Simulation summary

| crystal | space group | theory | result |
|---|---|---|---|
| ZrPtNiCu | Pmmm | DFT-r2SCAN | volume 15 Å³ per atom |
| Y₂CuGa | Fm3̄m | PET-OMAD-S (machine-learned potential) | shear modulus (Hill average) 32.99 GPa; Young's modulus (Hill average) 84.91 GPa; elastic constant C11 98.11 GPa; elastic constant C12 50.58 GPa; elastic constant C44 41.09 GPa; Poisson's ratio (Hill average) 0.287 |
| In₄Ga₃P₂As₅ | R3m | DFT-PBEsol | lowest optical phonon at the zone centre (negative if imaginary) 27.88 cm⁻¹; mean lattice thermal conductivity at 300 K 12.35 W/(m K); lattice thermal conductivity across the c axis at 300 K 13.22 W/(m K); lattice thermal conductivity along the c axis at 300 K 10.62 W/(m K); mean lattice thermal conductivity at 300 K with a single isotope of each element 12.42 W/(m K) |
| SnSi₅ | Cmc2₁ | GLLB-SC | mean electron mass 0.26 electron masses |